Calculated properties

Ni4Hg2Ga3 (I4/mmm); r²SCAN; density 11.26 g/cm³; energy above competing phases 115 meV/atom; cohesive energy 3.30 eV/atom; states at Fermi level 0.38 per eV per atom
LiMgAlP2 (Pna21); r²SCAN; density 2.12 g/cm³; energy above competing phases 100 meV/atom; cohesive energy 3.47 eV/atom